{"formula": "reaction Ta(CH3C(CH2)(CH3)N)* → Ta* + CH3C(CH2)(CH3)N* on Si-terminated TaSi2(10-12) precovered with 15.7 Si per nm²", "case": "surface cell area 1.53 nm²", "xc": "r²SCAN+rVV10//rev-vdW-DF2", "remark": "this method puts whole depositions too far uphill; the surface itself rearranges; the layer rearranges into a lower form than its reference; an adsorbed state may be short-lived; the layer has a lower arrangement that the search missed; the layer is metastable", "reaction energy (each species adsorbed separately) [eV]": 0.51}
{"formula": "amorphous HfO2 with a surface fluorine density of 6.7 nm⁻²", "case": "surface O atom (bonded to 4 Hf; 3.6 Å below the adsorbate-free surface's top heavy atom) beside intact adsorbed HfCl4, adsorbed at a surface density of 0.84 × 10¹⁴ per cm²", "xc": "HSE06 ΔSCF on r²SCAN+rVV10 geometries", "remark": "its lab check passed, but had no case like this; one small patch, and a learned potential made the glass; the surface is metastable, as it has a lower form; a bond of the surface opens", "core-level O 1s binding energy (from the vacuum level of the adsorbate-free surface, calibrated to one measured line) [eV]": 536.15, "core-level O 1s binding-energy shift (relative to the substrate's own line) [eV]": 0.52}
{"formula": "orthorhombic (Pca2_1) HfO2(001) ferroelectric capacitor with Rh(111) electrodes at zero bias", "case": "sharp-interface monodomain model, 8 cation planes, fcc Rh strained to the film's in-plane cell, cubic fluorite reference for P", "xc": "RPBE on r²SCAN+rVV10 geometries", "remark": "the same calculation in r2SCAN+rVV10 missed its lab check; the electrode is strained by up to 5.8%; includes any change in the interface's bonding", "change in the electron barrier on polarization switching (pointing away from the electrode minus toward it) [eV]": -0.68}
{"formula": "an intermediate of the gas-phase reaction Ru(C2H5)Cp(CO)2 + Si(NH2)4 → Ru(C2H5)(NH2)(CO)2 + Si(NH2)3(cyclo[CHCHCHCHCH])", "case": "singlet, with both the old and the new bonds; second reactant: a molecular model of an amino group; surface modeled: silicon nitride", "xc": "PBE0-D3(BJ)//ωB97X-D3(BJ)", "remark": "not checked against measurements", "enthalpy at 298 K relative to the separated reactants [kJ/mol]": 77.3}
{"formula": "a-Ga-Zn-O (cation ratio Ga:Zn = 1:5)", "case": "O atom (of a hydroxyl; neighbours Ga at 1.93 Å (which has 4 O), Zn at 2.13 Å (4 O), Zn at 2.19 Å (4 O); H at 0.993 Å; 0.99 Å from the defect) at interstitial H (charge +1; as a hydroxyl; nearest metals Zn at 2.4 Å, Ga at 2.5 Å, Zn at 2.6 Å, Ga at 2.6 Å and Zn at 2.8 Å), broadened by 1 eV, energy scale aligned to the experimental peak of ZnO", "xc": "r²SCAN with a full core hole", "remark": "not checked against measurements; a learned potential made the glass", "peak cross-section of the O K-edge absorption (1st of 2 peaks) [Mb]": 1.66, "peak cross-section of the O K-edge absorption (2nd of 2 peaks) [Mb]": 0.36}
{"formula": "the aqueous cleavage of the Si-N bond of SiF3-N(CH3)2 (a cluster model of SiCN) by H3PO4", "case": "3 further explicit waters, etchant at 1 mol/L, associative path", "xc": "PBE0-D3(BJ)/SMD//B3LYP-D4", "remark": "this method missed its lab check; another path, with a much lower barrier, may be taken instead; rough, as its top isn't a saddle; ωB97M-V's Si-N barriers are far below those from measured etch rates", "Gibbs energy barrier at 25 °C (largest rise from the reactants or any minimum reached first) [kJ/mol]": 63.5, "log10 of the Eyring rate per bond in s⁻¹ (25 °C, 1 mol/L of etchant)": 1.7}
{"formula": "hafnium zirconate", "sg": "Pc", "case": "Mg_Hf-V_O, polar orthorhombic phase, Hf and Zr in alternate (001) planes, charge -1, spin 1/2, on the O site with 2 Hf and 1 Zr at a mean 2.11 Å, about C1 symmetry, nucleus: Zr with 7 O at 2.04 to 2.28 Å, 3.54 Å from the atom with the most spin", "xc": "PBEsol on HSE06 geometries", "remark": "the isotropic part lacks core polarization", "axial ⁹¹Zr hyperfine coupling b (A∥ = a + 2b) [MHz]": -0.61}
{"formula": "amorphous In-Ga-Zn oxide (In:Ga:Zn = 1:2:1)", "case": "Ga atom (bonded to 4 O at 1.81 to 1.88 Å) (the 3rd highest in coupling of 3 such), defect-free, quenched sample 6", "xc": "HSE06 on r²SCAN geometries", "remark": "such values missed their lab check; a learned potential made the glass; the sign means little, as η is near 1", "quadrupole coupling C_Q of ⁷¹Ga [MHz]": -17.3}
{"formula": "gallium(III) antimonide", "sg": "F-43m", "case": "interstitial H at the Ga core of the 30° Shockley partial, Burgers vector 1/6⟨112⟩, line along ⟨110⟩, glide plane (111), core structure: glide set, with its core atoms paired along the line, one defect per 17.3 Å of line", "xc": "HSE06 on r²SCAN geometries", "remark": "not checked against measurements; an electronic state is unsure", "most stable charge state (at the core, Fermi level at mid-gap) [e]": 1, "most stable charge state (in the bulk, Fermi level at mid-gap) [e]": 1, "transition level above the bulk valence band (+1/-1, in the bulk) [eV]": 0.49}
{"formula": "(101)-oriented α-cristobalite SiO2 with 2.4 O–TMS and 2.4 OH surface groups per 100 Å²", "case": "band of the Hf-Cl stretch of Cl bonded to Hf (2 modes per cell) at the reacting site after the step O-H* + HfCl4 → O-HfCl3* + HCl, cell area 1.6 nm²", "xc": "PBEsol", "remark": "such values missed their lab check in r2SCAN+rVV10; one of several forms of this termination; the product may have lower forms; less sure, as it couples to atoms that were held", "harmonic wavenumber (intensity-weighted mean) [cm-1]": 380}
{"formula": "zinc-blende SiGe", "sg": "F-43m", "case": "interstitial Zn, an ordered alloy, charge +1, spin 1/2, about Td symmetry, nucleus: Zn with 4 Si at 2.50 Å and 6 Ge at 2.83 Å, part of the defect and with the most spin", "xc": "DD-PBE0 on HSE06 geometries", "quadrupole coupling eQVzz/h of ⁶⁷Zn [MHz]": 0.00, "net spin on the atom (in its Voronoi cell) [electrons]": 0.200}
{"formula": "a-In-Ga-O (cation ratio In:Ga = 3:1)", "case": "O atom (bonded to 2 In and 1 Ga; 3.26 Å from the defect) at an O vacancy (charge +2; the missing O was bonded to 2 In and 1 Ga; nearest metals Ga at 2.1 Å, In at 2.5 Å, In at 2.7 Å, In at 3.1 Å and In at 3.2 Å)", "xc": "r2SCAN", "remark": "such values missed their lab check; a learned potential made the glass", "quadrupole coupling C_Q of ¹⁷O [MHz]": 4.95, "field-gradient asymmetry η": 0.69}